Simulation summary

Compound & Case & Functional & Remark & Nb–Cl distance (center to ligand) [Å] & Nb–N distance [Å] & Smallest chlorine–niobium–chlorine angle [degrees] & Maximum Cl-Nb-Cl angle [degrees] & Narrowest Cl–Nb–N angle [degrees] & Largest Cl–Nb–N bond angle [degrees] \\
\hline
gaseous NbCl4(NHMe)⁺ & doublet, cation of: tetrachloro(methylamido)niobium & ωB97X-D3(BJ) & the ion is at best metastable & 2.226 & 2.282 & 97 & 119 & 82 & 180 \\